According to r2SCAN-D4//ωB97X-D3(BJ), the reaction SiCl₂(OSiH₃)(g) + e⁻ → SiCl(OSiH₃)⁻(g) + Cl(g) (remark: not checked against measurements) has a reaction threshold energy from thermochemistry at 0 K of 2.22 eV.

According to PBE0-D3(BJ)//ωB97X-D3(BJ), the gas-phase dissociative electron attachment e⁻ + SiH3(dmp) → SiH3⁻ + dmp (dmp: 3-dimethylaminopropyl) (remark: not checked against measurements) has a reaction threshold energy from thermochemistry at 0 K of 2.20 eV.

At the B2GP-PLYP-D3(BJ)//ωB97X-D3(BJ) level, the gas-phase dissociative ionization e⁻ + iPr-fmd → CH3CHNCHNCH(CH3)2 + CH3⁺ + 2 e⁻ (parent molecule: the neutral radical of the N,N'-diisopropylformamidinato ligand) (remark: not checked against measurements) shows a reaction threshold energy from thermochemistry at 0 K of 10.70 eV.

According to CCSD(T)//ωB97X-D3(BJ), the gas-phase ion-pair formation e⁻ + ZnCl(OEt) → Zn(OEt)⁺ + Cl⁻ + e⁻ (remark: not checked against measurements) has a reaction threshold energy from thermochemistry at 0 K of 9.12 eV.

At the B2GP-PLYP-D3(BJ)//ωB97X-D3(BJ) level, the gas-phase dissociative electron attachment e⁻ + NiMe → Ni + CH3⁻ (remark: not checked against measurements; the double hybrid and the other functionals disagree; spin-contaminated) shows a reaction threshold energy from thermochemistry at 0 K of 1.68 eV.

At the r2SCAN-D4//ωB97X-D3(BJ) level, the gas-phase dissociative ionization e⁻ + MeSO3H → CH3SO2⁺ + OH + 2 e⁻ (parent molecule: methanesulfonic acid) (remark: not checked against measurements) shows a reaction threshold energy from thermochemistry at 0 K of 12.36 eV.

At the CCSD(T)//ωB97X-D3(BJ) level, the polar dissociation of an isolated RuI(CO) molecule to RuI⁻ and CO⁺ by electron impact (remark: not checked against measurements; a ground state's spin is unsure) shows a reaction threshold energy from thermochemistry at 0 K of 14.19 eV.

According to PBE0-D3(BJ)//ωB97X-D3(BJ), the gas-phase dissociative electron attachment e⁻ + Sn(SiMe3)Cl3 → SnCl3⁻ + SiMe3 (remark: not checked against measurements) has a reaction threshold energy from thermochemistry at 0 K of -0.94 eV.